Calculated properties

NiHfAsO6 (space group P42nm) | r²SCAN+U shifted to the HSE06 gap | refractive index at long wavelengths 2.68 | electronic permittivity 7.21 | refractive index at 589 nm 2.88 | birefringence at long wavelengths 0.309 | birefringence at 589 nm 0.493 | onset of direct absorption at 1 per μm 1.65 eV